r2SCAN+rVV10 predicts that NdLi₃C (P4mm, tetragonal) has a ρ of 2.72 g cm⁻³, an energy relative to competing phases of 67 meV atom⁻¹ and a DOS at the Fermi level of 0.56 per eV per atom.
LAK gives Zn₂SrP₂ (P3̄m1, trigonal) a ρ of 4.39 g cm⁻³ and an energy relative to competing phases of -104 meV atom⁻¹.
r2SCAN+rVV10 gives Tl2OsBr6 (I4/mmm) a ρ of 6.79 g cm⁻³, an energy relative to competing phases of -34 meV atom⁻¹ and an E_coh of 3.06 eV/atom.
r²SCAN predicts that MoLiCsO₄ (I4̄, tetragonal) has a ρ of 3.27 g cm⁻³ and an E_coh of 5.01 eV/atom.
r²SCAN gives SrLaF5 (I41md) a ρ of 5.48 g cm⁻³, an energy relative to competing phases of 35 meV atom⁻¹ and an E_coh of 5.80 eV/atom.
r2SCAN+U gives CoMn(TeO3)2 (Cm) a ρ of 4.99 g cm⁻³.
r²SCAN predicts that Ti₂MgO₂ (R3̄m, rhombohedral) has a ρ of 4.59 g cm⁻³, an E_coh of 5.68 eV/atom and a DOS at the Fermi level of 0.296 per eV per atom.
r2SCAN+D4 gives (S2N2)(SF2)2 (C2/m) a ρ of 1.93 g cm⁻³.
r2SCAN+U+rVV10 predicts that FeCr2Br6 (Cc) has a ρ of 4.54 g cm⁻³.
GGA-PBE gives full-Heusler MnCo₂Sb a ρ of 8.98 g cm⁻³, an energy relative to competing phases of 19 meV atom⁻¹, an E_coh of 4.22 eV/atom and a DOS at the Fermi level of 0.23 per eV per atom.
GGA-PBE gives ZrCaGeO₅ (C2/c, monoclinic) a ρ of 4.26 g cm⁻³, an energy relative to competing phases of 5 meV atom⁻¹ and an E_coh of 6.15 eV/atom.
r²SCAN predicts that TcMnCa₂O₆ (P2₁/c, monoclinic) has a ρ of 5.01 g cm⁻³, an energy relative to competing phases of 6 meV atom⁻¹ and an E_coh of 5.59 eV/atom.
r²SCAN predicts that PbO₃H₃ (P1, triclinic) has a ρ of 5.91 g cm⁻³, an energy relative to competing phases of 9 meV atom⁻¹ and an E_coh of 3.68 eV/atom.
GGA-PBE gives Y3FeC (Cmcm) a ρ of 5.21 g cm⁻³, an energy relative to competing phases of 192 meV atom⁻¹, an E_coh of 5.08 eV/atom and a DOS at the Fermi level of 0.88 per eV per atom.
r2SCAN+rVV10 predicts that LiHoC₂N₄ (C2/m, monoclinic) has a ρ of 3.89 g cm⁻³ and an energy relative to competing phases of 32 meV atom⁻¹.
r²SCAN gives SnPt₂LaSi (P4/nmm, tetragonal) a ρ of 11.05 g cm⁻³, an E_coh of 5.74 eV/atom and a DOS at the Fermi level of 0.538 per eV per atom.